Computed values

CoAlGeO5 [P-1], (10-2) surface, no spin by r2SCAN -> ionization potential 6.2 eV
MgAs2O4 (201) [P42/mbc, #135] by r²SCAN+U -> ionization potential 6.0 eV
SrCs2F4 (001) [I4/mmm, #139] by r²SCAN+rVV10 -> ionization potential 6.5 eV
delafossite AlCuO2 (01-12) [R-3m, #166] by r²SCAN+U -> ionization potential 5.3 eV
NbAlPb2O6 (11-20) [Fm-3m, #225] by r2SCAN -> ionization potential 6.3 eV
PdO2 (0001) [P-3m1, #164] by r²SCAN+rVV10 -> ionization potential 7.7 eV
CaBa2B2N4 (010) [C2/m, #12] by r²SCAN+rVV10 -> ionization potential 2.9 eV
Be4GeS6 (110) [I-42d, #122] by r2SCAN -> ionization potential 6.5 eV
GaAuO2 (01-12) [R-3m, #166] by r2SCAN -> ionization potential 4.9 eV
BeTe [F-43m], (110) surface by r²SCAN+rVV10 -> ionization potential 5.5 eV
Ga2SrS4 (211) [Fddd, #70] by r2SCAN -> ionization potential 5.6 eV
Ba3AgTeO6F [P21/m], (001) surface by r2SCAN -> ionization potential 3.1 eV